Simulation summary

Calculations on hydrogen substituting for carbon (H$_\text{C}$) in 4H-silicon carbide (4H, [H_C(k)] = 1×10²⁰ cm⁻³, q = +1, H relaxed off-site, electron–phonon scattering not included, isotropic average) with PBEsol (partly with r2SCAN force constants) + T-matrix and Boltzmann transport (remark: the same calculation in r2SCAN missed its lab check on dopants that give free carriers; the defect's scattering is probably a little low; from a small supercell, whose images affect the defect strongly; rough, as an atom is too loosely held to be harmonic) yield a lattice thermal conductivity κ$_{L}$ at 200 K of 167 W/m·K, a lattice thermal conductivity κ$_{L}$ at 400 K of 95.8 W/m·K and a lattice thermal conductivity κ$_{L}$ at 600 K of 71.4 W/m·K.